DFT results

DFT-r2SCAN predicts that NbNi$_{6}$Si(111) [Pm$\bar{3}$m] (no spin) has an E$_{surf}$ of 2.02 J/m². r2SCAN+D4 predicts that TiTe$_{3}$(001) [P2$_{1}$/m] has an E$_{surf}$ of 0.17 J/m². DFT-r2SCAN predicts that Zr$_{6}$CN$_{3}$(11$\bar{2}$0) [R3] has an E$_{surf}$ of 2.33 J/m². r2SCAN+rVV10 predicts that the (10-3) surface of ZrBr2 [P-1] has an E$_{surf}$ of 0.25 J/m². DFT-r2SCAN predicts that CdPoO$_{3}$(10$\bar{1}$1) [R$\bar{3}$] has an E$_{surf}$ of 0.58 J/m². r2SCAN+rVV10 predicts that the (100) surface of Ba2SnS4 [P21/c] has an E$_{surf}$ of 0.55 J/m². DFT-r2SCAN gives Mg$_{12}$Zn$_{3}$AlSe$_{16}$(01$\bar{1}$2) [R3m] (remark: may be polar) an E$_{surf}$ of 0.53 J/m². DFT-r2SCAN predicts that the (011) surface of BaMgHfSe4 [Pnma] has an E$_{surf}$ of 0.62 J/m². DFT-r2SCAN predicts that KNa$_{10}$Al$_{11}$O$_{22}$(150) [Cm] (remark: may be polar) has an E$_{surf}$ of 1.36 J/m². DFT-r2SCAN predicts that CsCl-type CoBe(110) (no spin) has an E$_{surf}$ of 3.04 J/m². DFT-r2SCAN predicts that the (111) surface of Zr4CoNi3Ge4 [P-43m] has an E$_{surf}$ of 1.97 J/m². DFT (LDA) gives the (105) surface of V3WRe5Al [I4/mmm] an E$_{surf}$ of 3.72 J/m². DFT-r2SCAN gives ZrTaC$_{2}$(01$\bar{1}$8) [R$\bar{3}$m] an E$_{surf}$ of 1.64 J/m². DFT-r2SCAN predicts that Ba$_{4}$HfTi$_{3}$O$_{12}$(100) [I4mm] has an E$_{surf}$ of 1.46 J/m². DFT-r2SCAN gives BeZnP$_{4}$(001) [P4$_{1}$] an E$_{surf}$ of 0.71 J/m². DFT (LDA) gives Zr$_{3}$N(20$\bar{2}$1) [P6$_{3}$22] an E$_{surf}$ of 2.21 J/m². DFT-r2SCAN gives Zr$_{2}$Ru$_{5}$Ga$_{2}$(001) [Cmcm] an E$_{surf}$ of 2.03 J/m². DFT-r2SCAN predicts that Zn$_{8}$FeGa$_{3}$O$_{9}$N$_{3}$(1$\bar{1}$0) [P1] has an E$_{surf}$ of 1.23 J/m². DFT-r2SCAN gives Ga$_{12}$Al$_{11}$ReN$_{24}$(11$\bar{2}$0) [R3] (remark: may be polar) an E$_{surf}$ of 1.92 J/m². DFT-r2SCAN gives BaCaTi$_{2}$O$_{6}$(001) [Pmc2$_{1}$] an E$_{surf}$ of 1.29 J/m². DFT-r2SCAN gives the (112) surface of Be2BPN4 [I-4] an E$_{surf}$ of 2.89 J/m². DFT-r2SCAN predicts that Y$_{2}$Pd$_{5}$Si$_{2}$(001) [P4/mmm] has an E$_{surf}$ of 1.33 J/m². DFT-r2SCAN gives NbPt(101) [P4/mmm] an E$_{surf}$ of 2.27 J/m². DFT-r2SCAN predicts that the (110) surface of Be2SnSiN4 [Pc] (remark: may be polar) has an E$_{surf}$ of 1.87 J/m². r2SCAN+rVV10 predicts that the (310) surface of Mg15ZnO16 [Im-3m] has an E$_{surf}$ of 1.77 J/m². r2SCAN+rVV10 gives Cd$_{30}$SnSe$_{21}$S$_{11}$(111) [Cm] (remark: may be polar) an E$_{surf}$ of 0.52 J/m². DFT-r2SCAN predicts that LiMg$_{16}$Zn$_{15}$Te$_{31}$F(100) [Cm] has an E$_{surf}$ of 0.32 J/m². DFT-r2SCAN predicts that ZrPt$_{8}$Be$_{4}$(110) [I4/mmm] has an E$_{surf}$ of 1.53 J/m². r2SCAN+rVV10 predicts that CdF$_{2}$·2H$_{2}$O(110) [I$\bar{4}$m2] has an E$_{surf}$ of 0.43 J/m². DFT-r2SCAN predicts that MgThO$_{3}$(001) [Pnma] has an E$_{surf}$ of 1.42 J/m². DFT-PBEsol gives C54 TiGe$_{2}$(100) [Fddd] an E$_{surf}$ of 1.54 J/m². DFT-r2SCAN gives the (100) surface of Mg6Zn5In2Sb2O18F2 [I-4] an E$_{surf}$ of 1.50 J/m².